Calculations on a surface O atom (bonded to 2 Ti; 1.5 Å below the adsorbate-free surface's top heavy atom) beside intact adsorbed TiCl4 on hydroxylated anatase TiO2(001) slab with 4.7 terminally bound OH per nm² of surface (at a coverage of 0.78/nm²) with r2SCAN+rVV10 (remark: the real surface's full reconstruction is left out; a bond of the surface opens) yield a shortest bond length O-Ti of 1.77 Å and a longest bond length O-Ti of 1.86 Å.